Calculated properties

Task: estimate the PBEsol ΔSCF on r2SCAN+rVV10 geometries result for a surface Ru atom (bonded to 6 Al and 4 Ru, and to 2 C and Ni of the adsorbate; 0.2 Å above the adsorbate-free surface's top heavy atom; one of 2 alike) beside intact adsorbed NiCp2 on clean (110)-oriented RuAl surface (coverage 1.00 per nm²) (remark: its lab check passed, but had no case like this; partly dissociated, with a bond stretched by over 18%).
Answer: core-level Ru 3d5/2 binding-energy shift (relative to the substrate's own line) 0.28 eV

Task: estimate the PBEsol ΔSCF on r2SCAN+rVV10 geometries result for a Ru atom (bonded to 4 O) of intact adsorbed RuO4 on Pt(111) (clean surface) (coverage 0.94 per nm²) (remark: not checked against measurements; less sure for a transition metal in a compound).
Answer: core-level Ru 3d5/2 binding-energy shift (relative to Ru bonded to 4 O in gaseous RuO4, after adding the adsorbate-free surface's work function) -6.40 eV

Task: estimate the r2SCAN ΔSCF on r2SCAN+rVV10 geometries result for a Ru atom (bonded to 9 C, and to Ga of the surface) of intact adsorbed RuCp2 on clean (10-10)-oriented GaN surface (coverage 1.01 per nm²) (remark: not checked against measurements; partly dissociated, with a bond stretched by over 18%; less sure for a transition metal in a compound).
Answer: core-level Ru 3d5/2 binding-energy shift (relative to Ru bonded to 10 C in gaseous RuCp2) -0.35 eV, initial-state part of the Ru 3d5/2 shift (relative to Ru bonded to 10 C in gaseous RuCp2) 1.26 eV and final-state (screening) part of the Ru 3d5/2 shift (relative to Ru bonded to 10 C in gaseous RuCp2) -1.61 eV

Q: What does HSE06 ΔSCF on r2SCAN+rVV10 geometries give for a Ru atom (in a molecule with no bond to the surface; bonded to 8 C) of intact adsorbed RuCpEt(CO)2 on α-cristobalite SiO2 (101) with silanol number α_OH = 4.9 nm⁻² (single silanols) (coverage 0.61 per nm²) (remark: not checked against measurements; less sure for a transition metal in a compound)?
A: The core-level Ru 3d5/2 binding-energy shift (relative to Ru bonded to 8 C in gaseous RuCpEt(CO)2) is 0.27 eV.

Q: What does r2SCAN ΔSCF on r2SCAN+rVV10 geometries give for a Ru atom (bonded to 4 O) of intact adsorbed RuO4 on (110) face of silicon whose topmost atoms each carry a single hydrogen atom (coverage 0.80 per nm²) (remark: not checked against measurements; at best metastable, as a reacted form is lower; a bond of the surface opens; less sure, as electrons probably drifted into a level that the hole pulls down; less sure for a transition metal in a compound)?
A: The core-level Ru 3d5/2 binding-energy shift (relative to Ru bonded to 4 O in gaseous RuO4) is -6.88 eV and the final-state (screening) part of the Ru 3d5/2 shift (relative to Ru bonded to 4 O in gaseous RuO4) is -3.77 eV.